Calculated properties

an N dangling bond (backed by three Ga) near the interface of Si3N4 on the polar faces of GaN (0.8 Å into the GaN from interface 2, the N face, (000-1), of GaN against Si3N4, total charge 0, reaction: N• + H2 → N-H + H) was studied in HISS (remark: one path at one site in one model; not checked against measurements), where its ΔE_rxn (separated reactants → separated products) equals -0.36 eV.

a Ge DB backed by three Ge atoms near the Ge(001)/SiO2 interface (1.0 Å into the Ge from interface 2) was studied in HSE06 (remark: one site in one model; this method failed its lab check on Si and SiC), where its effective correlation energy U (negative for negative-U behavior), charge state 0 equals 0.38 eV.

An O atom (bonded to 2 In and 1 Ga; to 3 In and 1 Ga without the defect; 3.43 Å from the defect) at an O vacancy holding two H (charge +2; as one H on metal and a hydroxyl; the missing O was bonded to 2 In, 1 Ga and 1 Zn; nearest metals Zn at 1.8 Å, Ga at 1.9 Å, In at 2.8 Å, In at 2.8 Å and In at 3.2 Å) in amorphous In-Ga-Zn oxide (In:Ga:Zn = 3:2:1) was studied in r²SCAN (remark: such values missed their lab check; a learned potential made the glass), where its ¹⁷O NMR quadrupolar coupling parameter C_Q equals 2.65 MHz and its quadrupolar asymmetry parameter η_Q equals 0.64.

A pair made of a Ca substitutional on Al and the H interstitial (Ca(Al)–H(i)) in w-aluminum nitride (charge +1, spin 1/2, about C1 symmetry, nucleus: Al with 4 N at 1.85 to 1.94 Å, 1.94 Å from the atom with the most spin) was studied in DD-PBE0 on HSE06 geometries, where its ²⁷Al quadrupolar coupling constant equals 9.42 MHz and its spin density integrated over the atom's Voronoi cell equals -0.001 electrons.

Substitutional Mn (MnSi) in diamond cubic silicon (charge +1, 2 unpaired electrons, no free-carrier scattering, 1e20 defects/cm³) was studied in HSE06 (partly with r2SCAN force constants) + T-matrix and Boltzmann transport (remark: the same calculation in r2SCAN missed its lab check on dopants that give free carriers; leaves out scattering by the defect's spin or reorientation; from a small supercell, whose images affect the defect strongly), where its decrease in the lattice contribution to the thermal conductivity at room temperature equals 56 % and its defect contribution to the thermal resistivity at room temperature equals 7.3 m K/kW.

Within HSE06, Ge on Y's site next to N on O's site in cubic Y2O3 in Ia-3 (charge +1, spin 1/2, on the Y site with 6 O at a mean 2.28 Å, about C1 symmetry, nucleus: Ge with 3 O at 1.82 to 1.83 Å and 1 N at 1.86 Å, part of the defect, 1.86 Å from the atom with the most spin) (remark: the isotropic part lacks core polarization) is found to have a ⁷³Ge isotropic HF parameter a of 24.1 MHz and a ⁷³Ge dipolar hyperfine constant T (A∥ = a_iso + 2T) of 0.46 MHz.

An N atom (in C4H13N2Si; bonded to 2 C and Si) of the adsorbed product of the step SiH(NMe2)3 → SiH(NMe2)2* + NMe2* on bare TiN(100) (coverage 0.86 per nm²) was studied in r2SCAN ΔSCF on r2SCAN+rVV10 geometries (remark: not checked against measurements; the program warned about the relaxation's electronic state; the product may have lower forms), where its initial-state part of the N 1s shift (relative to N bonded to 2 C and Si in gaseous SiH(NMe2)3, after adding the adsorbate-free surface's work function) equals -0.34 eV.

interstitial oxygen in amorphous gallium zinc oxide (Ga:Zn = 5:1) (at a site where it rests at charge 0 as a peroxide ion, with O bonded to Ga at 1.89 Å, and O bonded to Ga at 1.93 Å, Ga at 1.96 Å, Fermi level at the conduction band minimum, against ½O2) was studied in HSE06 (relaxed in HSE06) (remark: a learned potential made the glass; not checked against measurements, and a related check on crystals missed; one site in one model; a lower form of another sort isn't counted), where its defect formation energy E^f[X^q] for q = -1 equals 0.08 eV.

P on Si's site with added H near the interface of SiO2 on Si0.75Ge0.25(001) strained to Si (3.5 Å into the Si0.75Ge0.25 from interface 1) was studied in HSE06 (remark: one site in one model; this method missed its lab check), where its isotropic part of the P-31 hyperfine tensor on the atom with the most spin, charge state +1 equals 503.5 MHz.

Within r2SCAN+rVV10//rev-vdW-DF2, the reaction Rh(EtCp)(CO)2* → Rh(cyclo[C(CHCH3)CHCHCHCH])(CO)2* + H* on Rh(111) precovered with 1.3 (EtCp) per nm² (1.57 nm² cell) (remark: the same calculation in rev-vdW-DF2 missed its lab check on clean surfaces' barriers; the slab's lower magnetic state isn't used) is found to have a reaction barrier measured from the adsorbed reactant of 0.55 eV and a TS energy vs. gas-phase reactant of -3.41 eV.

Within r2SCAN+rVV10, the band of the O-H stretch of weakly hydrogen-bonded OH bonded to Si (2 modes per cell) at the reacting site after the step O-SiMe3* + HfCl4 → O-HfCl3* + SiMe3Cl (earlier: SiMe3(NMe2) binds at O-H and loses NMe2 as HNMe2) on α-cristobalite SiO2(101) surface with 4.9 single silanol groups per nm² (1.6 nm² cell) (remark: the product may have lower forms) is found to have an average bond length for the stretching mode of 0.963 angstrom, a k_∥ (Cartesian, interatomic, along the bond) of 49.1 eV/Å² and a hydrogen-bonding distance H···Cl/O of 2.53 angstrom.

Within rev-vdW-DF2, the dissociation of adsorbed N2O into adsorbed NO and N on C6H6-precovered Mo(110) (1.7 C6H6 per nm²) (1.75 nm² cell) (remark: the barrier may be too high, as the path starts above the reactants' lowest state; the layer rearranges into a higher form than its reference, and a lower one may exist; a lower path, on which other bonds change too, may exist) is found to have a breaking N–N bond length in the transition state of 1.77 angstrom, a rigid-slab imaginary frequency at the first-order saddle point, given as a positive number of 372 cm-1, a net QTAIM charge on the adsorbate in the transition state of -1.81 e and a ZPE difference between transition state and initial state of -0.05 eV.

the aqueous redox couple [Cu(C3H5O3)(H2O)4]⁺/[Cu(C3H5O3)(H2O)2], written as [Cu(C3H5O3)(H2O)4]⁺ + e⁻ ⇌ [Cu(C3H5O3)(H2O)2] + 2 H2O (ligand, in any protonation state: L-lactate) was studied in PBE0-D3(BJ)/SMD//B3LYP-D4 with 12 explicit outer waters (remark: the method's mean absolute error on like measurements is 0.19 V), where its standard redox potential (vs. SHE) equals 0.32 V.

The Fe interstitial (Fe(i)) in galena (lead(II) sulfide) in Fm-3m, no. 225 was studied in r2SCAN+rVV10 (remark: a lower state may be missing), where its no. of unpaired e⁻ (charge +3) equals 5, its no. of unpaired e⁻ (charge +2) equals 4, its no. of unpaired e⁻ (charge +1) equals 3, its local magnetic moment on the Fe atom in charge state +3, within its PAW sphere equals 3.56 μ_B, its local magnetic moment on the Fe atom in charge state +2, within its PAW sphere equals 3.24 μ_B and its local magnetic moment on the Fe atom in charge state +1, within its PAW sphere equals 2.90 μ_B.

Within ωB97M-V/SMD//B3LYP-D4, the breaking of the Hf-O bond in a cluster model of HfO2, Hf(OH)3-OHf(OH)3, by HF with H3O⁺ participation in the aqueous phase (3 further explicit waters, etchant at 1 mol/L, its parts already together, a path on which the metal first binds the new group) (remark: this method missed its lab check; the change with temperature is unreliable; the metal has fewer neighbors than in many solids, so may react far more easily than its film; the metal may hold too few waters; ωB97M-V's barriers on metals are below measured ones; forms with a further bridge, which can be much lower, were left out) is found to have an effective activation Gibbs energy at 80 °C (maximum rise above the lowest preceding minimum, reactants included) of 52.1 kJ/mol and a log₁₀(k_TST/s⁻¹) per bond (80 °C, [preassociated etchant] = 1 M) of 5.2.

A pair made of a C antisite on the Si site and a Mg substitutional on Si (CSi–MgSi) in 4H-silicon carbide (in its lowest form at each charge) was studied in r²SCAN (remark: not checked against measurements), where its relaxation volume ΔV_rel of the -1 charge state, Fermi energy at the valence band edge equals -2.3 Å3, its ΔV_rel (q = -1, E_F = E_C) equals -2.7 Å3, its dE_f/dε_∥ ((001) biaxial strain, tension positive, charge state -1, E_F = E_VBM) equals 83 meV/%, its rate of change of the formation energy with uniaxial-stress tensile strain along [100], q = -1, Fermi energy at the valence band edge, lowest value over orientations equals 12 meV/% and its maximum strain derivative of the defect formation energy over orientations, uniaxial tension along [100], charge state -1, Fermi level at the VBM equals 61 meV/%.